- gas-phase reaction Ru(Me-amd)3 + H2O → Ru(OH)(Me-amd)2 + HMe-amd, Me-amd: N,N'-dimethylacetamidinato: transition-state theory on PBE0-D3(BJ) (remark: not checked against measurements; the saddle lies below the separated products; the barrier from the reactants' complex may be much higher) log10(k′/s⁻¹), with k′ the pseudo-first-order rate constant at 100 Pa co-reactant and 200 °C -1.1, log10(k′/s⁻¹), with k′ the pseudo-first-order rate constant at 100 Pa co-reactant and 300 °C 0.4, log10(k′/s⁻¹), with k′ the pseudo-first-order rate constant at 100 Pa co-reactant and 400 °C 0.8
- H monomer on bare RuAl(110): transition-state theory on rev-vdW-DF2 (remark: the same calculation in r2SCAN+rVV10 missed its lab check on barriers) adatom hop rate per path along the easy diffusion direction at 25 °C 6.4e+07 s⁻¹, adatom hop rate per path along the easy diffusion direction at 100 °C 8.2e+08 s⁻¹, adatom hop rate per path along the easy diffusion direction at 250 °C 1.6e+10 s⁻¹, adatom hop rate per path along the easy diffusion direction at 400 °C 8.1e+10 s⁻¹
- bare rutile SnO2(110), ordered monolayer of the alcohol C4H10O (R-OH → RO* + H*, R = butyl, H* on a surface anion), 4.66 molecules per nm², 2 per cell: rev-vdW-DF2 (remark: this kind of calculation missed its lab check; sensitive to the slab's thickness; protons moved, so the layer isn't quite the equation's product) SAM thickness (uncoated surface's top atom to molecules' top atom, H atoms excluded) 5.0 Å
- amorphous Al2O3 film with TaN(001) top and bottom electrodes and 4.8 × 10¹⁴ cm⁻² of extra oxygen, Al atom (bonded to 4 O at 1.74 to 1.84 Å; 2.0 Å from the defect's centre; 4.0 Å into the amorphous Al2O3 from the electrode's outer plane) at an O vacancy (2.0 Å into the amorphous Al2O3 from the electrode's outer plane) in a stack: r²SCAN ΔSCF (remark: atoms' shifts narrowly missed their lab check; one small model of the interface; the stack has a lower, rebuilt form; includes a wider rearrangement of the stack; the frozen core made Al's shifts 12% off in test molecules) XPS binding-energy shift of Al 2p from the same atom's defect-free value -0.15 eV
- dissociation step *CHCC → *CH + *C2 on the (0001) facet of Ti5Si3 terminated by both Si and Ti: rev-vdW-DF2 (remark: not checked against measurements; the program warned about an electronic state; an adsorbed atom has sunk below the surface) reaction energy with each species adsorbed separately -1.58 eV
- α-cristobalite SiO2(101) with 4.9 single silanols per nm², Mo atom (in Cl3HMoO2; bonded to 2 O and 3 Cl, and to O of the surface) of the adsorbed product of the step O-MoCl4* + H2O2 → O-MoCl3(OOH)* + HCl (earlier: MoCl5 binds at O-H and loses Cl as HCl), coverage 0.61 per nm²: PBEsol ΔSCF on r²SCAN+rVV10 geometries (remark: not checked against measurements; the product may have lower forms; about the mean of a spin-split line; functionals disagree widely; less sure for a transition metal in a compound) Mo 3d5/2 XPS binding-energy shift relative to Mo bonded to 6 C in gas-phase molybdenum hexacarbonyl 2.89 eV
- [Co(C6H5N3)(H2O)5]²⁺ + C6H5N3 ⇌ [Co(C6H5N3)2(H2O)4]²⁺ + H2O in water, ligand, in any protonation state: benzotriazole: r²SCAN-D4/SMD//B3LYP-D4 with 12 explicit outer waters (remark: the same calculation in ωB97M-V/SMD missed its lab check; the method's mean absolute error on like measurements is 2.9 log units) lg K for complex formation at 25 °C 3.2
- bare bixbyite In2O3(111), C atom (bonded to 3 H and C; 2.3 Å above the adsorbate-free surface's top heavy atom; one of 3 alike) of intact adsorbed Hf(NEtMe)4, coverage 0.56 per nm²: HSE06 ΔSCF on r²SCAN+rVV10 geometries (remark: not checked against measurements) C 1s binding energy shift relative to C bonded to 3 H and one C in gas-phase Hf(NEtMe)4 -0.23 eV
- the reaction AlH2(EtCp)* → AlH2* + (EtCp)* on Al-terminated NiAl(100): harmonic transition-state theory on RPBE//rev-vdW-DF2 (remark: the barrier may be far too high, as the top wasn't joined to the reactant; no saddle, as the path falls straight to the products) base-10 logarithm of the per-site reverse rate constant in s⁻¹ at 300 °C and unit coverages 2.9, log10 of the reaction probability per incident gas molecule at 300 °C 0.0
- Ge in Fd-3m, ordered alloy with As on 1 of 16 Ge sites, neutral Ge15As cell of symmetry F-43m, in shear on (111) along [11-2], other stresses relaxed: r²SCAN bond length d of the most stretched Ge–Ge pair at a shear strain of 35% 2.546 Å, bond length d of the most stretched Ge–Ge pair at a shear strain of 38.5% 2.557 Å, bond length d of the most stretched Ge–Ge pair at a shear strain of 42% 2.569 Å
- a shorted capacitor of tetragonal (P4mm) BaTiO3 (001) between Co-ended CoAl(001) electrodes, 17 cation planes thick, ending in BaO, CsCl-type CoAl strained to fit the film, abrupt single-domain model: PBEsol in Quantum ESPRESSO on r²SCAN+rVV10 geometries (remark: the same calculation in HSE06 missed its lab check; sensitive to spin; carriers spilled into the film in r2SCAN+rVV10, so barriers and fields reflect a pinned band edge, not the interface) φBn at the interface where P points from the electrode into the film 0.39 eV, electron barrier height for polarization directed toward the interface -0.20 eV, hole barrier height for polarization directed away from the interface 1.42 eV, hole Schottky barrier height with polarization pointing toward the interface 2.01 eV
- amorphous In-Ga-Zn oxide (In:Ga:Zn = 1:3:2), In atom (bonded to 5 O; 3.41 Å from the defect) at an O vacancy (charge 0; the missing O was bonded to 1 In and 2 Zn; nearest metals Zn at 1.8 Å, In at 1.8 Å, Zn at 1.8 Å, In at 3.4 Å and In at 3.4 Å): r²SCAN (remark: not checked against measurements; a learned potential made the glass; with the core hole its sign may differ) In 1s binding energy shift in the initial-state approximation, relative to the In mean in the pristine film -0.12 eV, initial-state ΔBE(In 1s) vs. the same atom without the defect -0.03 eV
- reactant complex of the gas-phase oxidative addition Ir(acac)(cod) + N2H4 → Ir(acac)(NH2)2(cod), singlet; acac: acetylacetonate, cod: 1,5-cyclooctadiene: ωB97M-V//ωB97X-D3(BJ) (remark: not checked against measurements) relative enthalpy at 298 K (vs. separated reactants) -20.8 kJ/mol
- cyclo[CH2CH2CH2CH2CH2CH2CH2CH2]* → cyclo[CH2CH2CH2CH2CH2CH2CH2CH]* + H* step on η2-CuAl(001) (Al/Cu termination, axes b < c < a): RPBE//rev-vdW-DF2 (remark: not checked against measurements) reaction energy with each species adsorbed separately 0.21 eV
- amorphous In-Ga oxide (In:Ga = 3:1), In atom (bonded to 6 O; 3.90 Å from the defect) at an O vacancy (charge 0; the missing O was bonded to 4 In; nearest metals In at 1.7 Å, In at 2.2 Å, In at 2.4 Å, In at 2.8 Å and In at 3.3 Å): HSE06 on r²SCAN geometries (remark: such values missed their lab check, which had only other elements; a learned potential made the glass; it may ionize in a larger cell) C_Q(¹¹⁵In) -196 MHz
- MeSH adsorbed on bare monoclinic ZrO2(-111), coverage 0.75 per nm², reacted: split into CH3S (on Zr) and H (on O), 1 S-H bond opened: HSE06-D3//r²SCAN+rVV10 (remark: not checked against measurements; other products may be lower) reactive adsorption energy from the gas (negative if exothermic) -1.73 eV